DFT results

IrRhAl2 (space group P4/mmm) (-1% biaxial strain in the (001) plane) was studied in r2SCAN, where its lowest optical phonon at the zone centre (negative if imaginary) equals 127.7 cm⁻¹. Within PET-OMAD-S (machine-learned potential), Ga2TeS (space group R-3m) is found to have a lowest optical phonon at the zone centre (negative if imaginary) of 79.03 cm⁻¹. Within PBEsol, Co2NF (space group P-4m2) is found to have a lowest optical phonon at the zone centre (negative if imaginary) of 121.7 cm⁻¹. BaTiO3 (space group Amm2) (-1.5% biaxial strain in the (010) plane) was studied in PBEsol, where its lowest optical phonon at the zone centre (negative if imaginary) equals 139.9 cm⁻¹, its mean electronic relative permittivity equals 6.265 and its long-wavelength refractive index (mean over directions) equals 2.503. In the lab, unstrained BaTiO3 (P4mm) shows an electronic permittivity of 5.8 (from n squared). In the lab, unstrained BaTiO3 (orthorhombic, Amm2) shows a refractive index of 2.395 (at 589 nm, least principal value). In2CH2 (space group I-4m2) (on the lattice of Y2CH2) was studied in PET-OMAD-S (machine-learned potential), where its lowest optical phonon at the zone centre (negative if imaginary) equals -734.7 cm⁻¹. Within PBE, B2 CoGa (space group Pm-3m) (-3.6% uniaxial strain along [110], other dimensions held) is found to have a lowest optical phonon at the zone centre (negative if imaginary) of 223.9 cm⁻¹. Within r2SCAN, hcp magnesium (space group P63/mmc) (at 2 GPa) is found to have a lowest optical phonon at the zone centre (negative if imaginary) of 140.9 cm⁻¹. InGaNAs (space group Pmm2) was studied in PET-OMat-S (machine-learned potential), where its lowest optical phonon at the zone centre (negative if imaginary) equals 90.59 cm⁻¹.